Calculated properties

With r²SCAN+rVV10, we obtain for C16H24Mn3N22O10 [P-1] an electrons per atom (filled shells, N 2p) of 3.1, a band centre from the valence band top (filled shells, N 2p) of -5.65 eV, an electrons per atom (filled shells, H 1s) of 0.5 and a band centre from the valence band top (filled shells, H 1s) of -7.86 eV.
Calculations on β-NbPt₃ with r²SCAN yield an electrons per atom (filled shells, Nb 4d) of 4.1, a band centre from the Fermi level (filled shells, Nb 4d) of -3.60 eV, an electrons per atom (filled shells, Pt 5d) of 8.9 and a band centre from the Fermi level (filled shells, Pt 5d) of -3.88 eV.
Calculations on CaRhPd₂In₄ [R3̄m, rhombohedral] with r²SCAN yield an electrons per atom (filled shells, Rh 4d) of 8.5, a band centre from the Fermi level (filled shells, Rh 4d) of -2.23 eV, an electrons per atom (filled shells, Pd 4d) of 9.4, a band centre from the Fermi level (filled shells, Pd 4d) of -3.21 eV, an electrons per atom (filled shells, In 5s) of 1.2 and a band centre from the Fermi level (filled shells, In 5s) of -5.80 eV.
Calculations on LaAg₈Ga₄ [I4/mmm, tetragonal] with r²SCAN yield an electrons per atom (filled shells, La 5d) of 2.3, a band centre from the Fermi level (filled shells, La 5d) of -2.33 eV, an electrons per atom (filled shells, La 4f) of 0.1, a band centre from the Fermi level (filled shells, La 4f) of -2.34 eV, an electrons per atom (filled shells, Ag 4d) of 9.8 and a band centre from the Fermi level (filled shells, Ag 4d) of -5.16 eV.
Calculations on Pt₂Au₇ [P6̄2m, hexagonal] with r²SCAN yield an electrons per atom (filled shells, Pt 5d) of 9.2, a band centre from the Fermi level (filled shells, Pt 5d) of -2.39 eV, an electrons per atom (filled shells, Au 5d) of 9.7 and a band centre from the Fermi level (filled shells, Au 5d) of -4.19 eV.
Calculations on Y₃Ga₅ZrO₁₄ [P321, trigonal] with r²SCAN yield an electrons per atom (filled shells, Y 4d) of 1.1, a band centre from the valence band top (filled shells, Y 4d) of -2.21 eV, an electrons per atom (filled shells, Ga 4s) of 0.5, a band centre from the valence band top (filled shells, Ga 4s) of -5.11 eV, an electrons per atom (filled shells, Ga 4p) of 0.8 and a band centre from the valence band top (filled shells, Ga 4p) of -3.02 eV.
Calculations on BaLaAu10 [Pmmm] with r²SCAN yield an electrons per atom (filled shells, Ba 5p) of 6.0, a band centre from the Fermi level (filled shells, Ba 5p) of -13.87 eV, an electrons per atom (filled shells, La 5d) of 2.0, a band centre from the Fermi level (filled shells, La 5d) of -3.28 eV, an electrons per atom (filled shells, La 4f) of 0.2 and a band centre from the Fermi level (filled shells, La 4f) of -2.90 eV.
Calculations on KHfSe₂F [P2₁/m, monoclinic] with r²SCAN+rVV10 yield an electrons per atom (filled shells, F 2p) of 5.5 and a band centre from the valence band top (filled shells, F 2p) of -5.38 eV.
With r²SCAN, we obtain for TiTaRhAu [P4mm, tetragonal] an electrons per atom (filled shells, Au 5d) of 9.5 and a band centre from the Fermi level (filled shells, Au 5d) of -5.21 eV.
Calculations on La₂MnIr₃Si₄ [P4̄m2, tetragonal] with r²SCAN yield an electrons per atom (filled shells, Ir 5d) of 8.1, a band centre from the Fermi level (filled shells, Ir 5d) of -3.13 eV, an electrons per atom (filled shells, Si 3p) of 2.8 and a band centre from the Fermi level (filled shells, Si 3p) of -3.65 eV.
Calculations on PtSi [Cmcm, orthorhombic] with r²SCAN yield an electrons per atom (filled shells, Pt 5d) of 9.0, a band centre from the Fermi level (filled shells, Pt 5d) of -4.14 eV, an electrons per atom (filled shells, Si 3p) of 2.7 and a band centre from the Fermi level (filled shells, Si 3p) of -4.43 eV.
Calculations on CsMnPO₃F₃ [C222₁, orthorhombic] with r²SCAN+U yield an electrons per atom (filled shells, Cs 5p) of 6.0, a band centre from the valence band top (filled shells, Cs 5p) of -6.61 eV, an electrons per atom (filled shells, Mn 3d) of 4.8, a band centre from the valence band top (filled shells, Mn 3d) of -3.63 eV, an electrons per atom (filled shells, P 3p) of 1.0 and a band centre from the valence band top (filled shells, P 3p) of -6.05 eV.
Calculations on Ca₂Rh₅InAs₂ [P4/mbm, tetragonal] with r²SCAN yield an electrons per atom (filled shells, Rh 4d) of 8.5, a band centre from the Fermi level (filled shells, Rh 4d) of -2.57 eV, an electrons per atom (filled shells, In 5s) of 1.2, a band centre from the Fermi level (filled shells, In 5s) of -6.30 eV, an electrons per atom (filled shells, In 5p) of 2.3 and a band centre from the Fermi level (filled shells, In 5p) of -2.87 eV.
With r²SCAN, we obtain for La₃IrGa [P1̄, triclinic] an electrons per atom (filled shells, Ga 4s) of 1.2, a band centre from the Fermi level (filled shells, Ga 4s) of -5.89 eV, an electrons per atom (filled shells, Ga 4p) of 2.2 and a band centre from the Fermi level (filled shells, Ga 4p) of -1.41 eV.
With r²SCAN, we obtain for Co₄Ga₃Sn [R3̄m, rhombohedral] an electrons per atom (filled shells, Sn 5s) of 1.2, a band centre from the Fermi level (filled shells, Sn 5s) of -8.90 eV, an electrons per atom (filled shells, Sn 5p) of 2.8 and a band centre from the Fermi level (filled shells, Sn 5p) of -4.76 eV.
Calculations on Sc₈AsTe₄Se₃ [R3̄m, rhombohedral] with r²SCAN yield an electrons per atom (filled shells, Te 5s) of 1.7, a band centre from the Fermi level (filled shells, Te 5s) of -12.51 eV, an electrons per atom (filled shells, Te 5p) of 4.7, a band centre from the Fermi level (filled shells, Te 5p) of -4.10 eV, an electrons per atom (filled shells, Se 4p) of 4.7 and a band centre from the Fermi level (filled shells, Se 4p) of -5.37 eV.
Calculations on V₁₅Au [Pmmm, orthorhombic] with r²SCAN yield an electrons per atom (filled shells, V 3d) of 4.0, a band centre from the Fermi level (filled shells, V 3d) of -1.41 eV, an electrons per atom (filled shells, Au 5d) of 9.4 and a band centre from the Fermi level (filled shells, Au 5d) of -6.16 eV.
Calculations on Mn(BF₄)F [C2/c, monoclinic] with r²SCAN+U yield an electrons per atom (filled shells, Mn 3d) of 5.1, a band centre from the valence band top (filled shells, Mn 3d) of -1.89 eV, an electrons per atom (filled shells, B 2p) of 0.8, a band centre from the valence band top (filled shells, B 2p) of -7.78 eV, an electrons per atom (filled shells, F 2p) of 5.6 and a band centre from the valence band top (filled shells, F 2p) of -5.09 eV.
With r²SCAN+U, we obtain for BiFe(AsO₄)₂ [I4̄m2, tetragonal] an electrons per atom (filled shells, Bi 6s) of 1.9, a band centre from the valence band top (filled shells, Bi 6s) of -7.49 eV, an electrons per atom (filled shells, Bi 6p) of 1.1, a band centre from the valence band top (filled shells, Bi 6p) of -5.01 eV, an electrons per atom (filled shells, Fe 3d) of 5.6 and a band centre from the valence band top (filled shells, Fe 3d) of -7.57 eV.
Calculations on Na₈Bi₂Te [Immm, orthorhombic] with r²SCAN+rVV10 yield an electrons per atom (filled shells, Te 5p) of 5.3 and a band centre from the valence band top (filled shells, Te 5p) of -2.54 eV.
Calculations on Ca₂EuIrO₆ [R3̄, rhombohedral] with r²SCAN yield an electrons per atom (filled shells, Eu 5d) of 1.2, a band centre from the Fermi level (filled shells, Eu 5d) of -3.93 eV, an electrons per atom (filled shells, Eu 4f) of 6.4, a band centre from the Fermi level (filled shells, Eu 4f) of -0.82 eV, an electrons per atom (filled shells, Ir 5d) of 6.3 and a band centre from the Fermi level (filled shells, Ir 5d) of -4.78 eV.
Calculations on SrAlF5 [P212121] with r²SCAN yield an electrons per atom (filled shells, Al 3p) of 0.5, a band centre from the valence band top (filled shells, Al 3p) of -3.17 eV, an electrons per atom (filled shells, F 2p) of 5.7 and a band centre from the valence band top (filled shells, F 2p) of -1.71 eV.
With r²SCAN, we obtain for ordered Sn₀.₂Ge₀.₈Se [C2/m, monoclinic] an electrons per atom (filled shells, Se 4p) of 4.4 and a band centre from the Fermi level (filled shells, Se 4p) of -3.81 eV.
Calculations on PbSeO₄ [P2₁/c, monoclinic] with r²SCAN yield an electrons per atom (filled shells, Pb 6s) of 1.9, a band centre from the valence band top (filled shells, Pb 6s) of -4.59 eV, an electrons per atom (filled shells, Pb 6p) of 0.8, a band centre from the valence band top (filled shells, Pb 6p) of -3.33 eV, an electrons per atom (filled shells, Se 4p) of 1.4 and a band centre from the valence band top (filled shells, Se 4p) of -5.35 eV.